monoclinic O6SeTe in P21/c by PBE => energy of mixing ΔE_mix (reference states: TeO3 and SeO3, both in space group Pnma) 6.979 meV per atom